Q: What does transition-state theory on optB88-vdW//r2SCAN+rVV10 (no better than guessing on published processes) give for the initial uptake of RuO4 after the inhibitor trimethoxy(phenyl)silane (100 Pa; a layer with a one-molecule gap in each cell wherever it stays) on TiN(100) (bare) vs. a-Si<sub>3</sub>N<sub>4</sub> (NH<sub>2</sub>: 4.3 nm⁻², NH: 4.3 nm⁻²) (gas-phase precursor at a pressure of 10 Pa) (remark: r2SCAN+rVV10 missed its lab check on sticking probabilities; first steps on ideal surfaces, not a film's selectivity; one patch of a glass that a learned potential made; the slab has a lower form; this approach missed its lab check on selectivity; uptake on TiN(100) may be too high)?
A: The log10 of the uptake rate on TiN(100) over that on Si<sub>3</sub>N<sub>4</sub> at 150 °C is 7.9 and the log10 of the uptake rate on TiN(100) over that on Si<sub>3</sub>N<sub>4</sub> at 250 °C is 7.3.